| formula | space group | system | functional | remark | result |
|---|---|---|---|---|---|
| Q³ α-cristobalite SiO2(101) surface (4.9 SiOH nm⁻²) | - | band of the C-H stretch of CH bonded to two C and Hf (5 modes per cell) at the reacting site after the step O-Hf(C5H5)(NMe2)2* → O-HfH(C5H5)(NMe2)* + MeN=CH2 (earlier: HfCp(NMe2)3 binds at O-H and loses NMe2 as HNMe2), A_cell = 1.6 nm² | DFT (PBEsol) | not checked against measurements; the product may have lower forms | out-of-plane IR intensity per cell 4.3 km/mol |
| reaction Ru(dmbd)(CO)3* → Ru(dmbd)(CO)2* + CO* on Ru(0001) precovered with 0.6 dmbd per nm² | - | 1.59 nm² cell, dmbd: 2,3-dimethylbutadiene | harmonic transition-state theory on rev-vdW-DF2 | this method missed its lab check on clean surfaces' barriers; may be too fast, as any rise to the separated fragments isn't counted | log10 of the reactive sticking probability at 300 °C, assuming no blocking by the layer 0.0 |
| isolated neutral V–Ni atom pair | - | energies in the center-of-mass system, collision at zero impact parameter, lowest state found | scalar-relativistic MP2 | not checked against measurements; far from CCSD(T), as second order isn't enough | internuclear separation at closest approach for E = 1 eV 1.473 Å; internuclear separation at closest approach for E = 3 eV 1.381 Å; internuclear separation at closest approach for E = 10 eV 1.257 Å; internuclear separation at closest approach for E = 30 eV 1.111 Å |
| perovskite phase of CaZrO3 | - | epitaxial (001) film, in-plane biaxial strain of 0%, orthorhombic Pnma, pseudocubic cell with a ≤ b | PBEsol on r²SCAN+rVV10 geometries | not checked against measurements | average Born effective charge of O along the a axis -2.77 e; average Born effective charge of O along the b axis -2.69 e; mean oxygen Born dynamical charge along c -2.77 e |
| second transition state in the aqueous cleavage of the Si-H bond of Si(OSiH3)(SiH3)(OH)-H (a cluster model of silicon with oxygen) by OH⁻ | - | 3 further explicit waters, etchant at 1 mol/L, associative path; at this point: Si-H breaks | B3LYP-D4/C-PCM | - | Si–H_LG distance (LG: leaving group) 2.183 Å; magnitude of the imaginary wavenumber 253 cm^-1 |
| bilayer of MoSSe (Se-Mo-S from the bottom) on MoSSe (S-Mo-Se from the bottom) midway between AbA BcB and AbA CaC stacking | - | anions in capital letters, lowest plane first, gate-doped equally from both sides, carrier distribution at 300 K, atoms not allowed to move | r²SCAN+rVV10 | not checked against measurements | relative electronic free energy at a hole concentration of 3×10¹³ cm⁻² (AbA BcB stacking as reference) 13.61 meV per unit cell; relative electronic free energy at a hole concentration of 1×10¹³ cm⁻² (AbA BcB stacking as reference) 13.41 meV per unit cell; relative electronic free energy at a hole concentration of 0.3×10¹³ cm⁻² (AbA BcB stacking as reference) 13.29 meV per unit cell; electronic free energy relative to AbA BcB stacking with no carriers 13.23 meV per unit cell; relative electronic free energy at an electron concentration of 0.3×10¹³ cm⁻² (AbA BcB stacking as reference) 13.23 meV per unit cell; relative electronic free energy at an electron concentration of 1×10¹³ cm⁻² (AbA BcB stacking as reference) 13.23 meV per unit cell |
| Mo(N(CH3)2)3 adsorbed on Mo(321) | - | - | rev-vdW-DF2 | this method missed its lab check | ΔE_form (ref. Mo(s), CH4(g), NH3(g), H2(g)) 2.61 eV |
| pyridine adsorbed on bare α-MoO3(010) | - | coverage 0.77 per nm², intact | r²SCAN+rVV10 | - | adsorption energy E_ads (negative = exothermic) -0.35 eV |
| W | Im-3m | free-standing 0.67 nm thick (110) film, 3 atomic layers, with 7 H atoms/nm² adsorbed in an ordered layer on the top face, 300 K, current along [1-1-1] | PBEsol + non-self-consistent spin-orbit coupling on rescaled r²SCAN geometries | not checked against measurements | ballistic-limit G/W 9.10 G₀/nm; conductance per unit cross-section in the ballistic limit 1.05 ×10¹⁵ S/m²; ratio of ballistic conductance per cross-sectional area to that of the bulk 1.21; ratio of electrical conductivity to that of the bulk for a common constant relaxation time 0.834; fraction of the adsorbate-free film's ballistic conductance along the same lattice direction 0.770 |
| gas-phase formation of BHBr2 and SiH3SiH2Br from BBr3 and Si2H6 via ligand exchange | - | - | ωB97X-D3(BJ) | - | entropy of reaction at 298 K and 1 bar 25.1 J/(mol K); zero-point energy correction to the reaction enthalpy 4.9 kJ/mol |
| m-hafnium oxide | - | interstitial Ta atom, net magnetization 1 μB (q = +4), 0 μB (q = +3) | HSE06 hybrid DFT | the spin is unsure; an unsure charge correction; such values missed their lab check | PL FWHM (0 K, electron capture, initial charge +4) 0.47 eV |
| gaseous Mo(tBu)F5⁻ | - | doublet, anion of: (tert-butyl)pentafluoromolybdenum | ωB97X-D3(BJ) | - | charge on the Mo atom from Hirshfeld population analysis (HPA) 0.85 e; t-butyl Hirshfeld charge -0.34 e; least positive fluorine partial atomic charge (Hirshfeld) -0.34 e; most positive stockholder (Hirshfeld) charge of any F atom -0.29 e; Hirshfeld spin population on the Mo atom 0.84; Hirshfeld spin population on the tert-butyl ligand 0.00 |